DFT results

crystal  space group  method  result
AsP₃O₉  Cc  r2SCAN  stiffness matrix element C46 6.6 GPa
BaSr2Ge4  Immm  r2SCAN  stiffness matrix element C11 85.1 GPa; stiffness matrix element C12 27.5 GPa; stiffness matrix element C13 17.4 GPa; stiffness matrix element C22 89.3 GPa; stiffness matrix element C23 23.5 GPa; stiffness matrix element C33 76.7 GPa
lithium lanthanum molybdenum oxide LiLa₂MoO₆  P2₁/c  r²SCAN+U  stiffness matrix element C46 -3.5 GPa
Li2CuO2  C2/m  r2SCAN  stiffness matrix element C44 59.6 GPa; stiffness matrix element C55 64.4 GPa; stiffness matrix element C66 28.3 GPa; stiffness matrix element C15 19.0 GPa; stiffness matrix element C25 -4.9 GPa; stiffness matrix element C35 49.6 GPa
KC₆OF₅·2H₂O  C2/c  r²SCAN+rVV10  stiffness matrix element C46 -5.3 GPa
Ni-In-Ga compound NiInGa  F4̄3m  r2SCAN  stiffness matrix element C11 159 GPa; stiffness matrix element C12 76.9 GPa; stiffness matrix element C44 35.7 GPa
C₆H₄CuN₆O₄  C2/m  r²SCAN+rVV10  stiffness matrix element C44 16.6 GPa; stiffness matrix element C55 8.4 GPa; stiffness matrix element C66 4.6 GPa; stiffness matrix element C15 8.2 GPa; stiffness matrix element C25 1.5 GPa; stiffness matrix element C35 -4.8 GPa
Pd₇P₂Te  I4/mmm  r2SCAN  stiffness matrix element C11 208 GPa; stiffness matrix element C12 159 GPa; stiffness matrix element C13 111 GPa; stiffness matrix element C33 204 GPa; stiffness matrix element C44 33.3 GPa; stiffness matrix element C66 12.1 GPa
gold tin arsenide Au₂SnAs  R3̄m  r2SCAN  stiffness matrix element C11 122 GPa; stiffness matrix element C12 72.0 GPa; stiffness matrix element C13 90.2 GPa; stiffness matrix element C33 109 GPa; stiffness matrix element C44 42.4 GPa; stiffness matrix element C14 24.4 GPa
gold aluminum sulfide AuAlS₂  Ibam  r²SCAN+rVV10  stiffness matrix element C44 12.1 GPa; stiffness matrix element C55 22.4 GPa; stiffness matrix element C66 15.2 GPa
Ga2Se2S  Cc  r2SCAN  stiffness matrix element C46 -1.9 GPa
CoO₂ (cobalt dioxide)  C2/m  r²SCAN+U+rVV10  stiffness matrix element C44 10.7 GPa; stiffness matrix element C55 12.4 GPa; stiffness matrix element C66 122 GPa; stiffness matrix element C15 -4.8 GPa; stiffness matrix element C25 5.5 GPa; stiffness matrix element C35 0.0 GPa